## Mo₃Fe in Cmmm
r²SCAN results
wavelength (dip in reflectance): 440 nm
reflectance (dip in reflectance): 57 %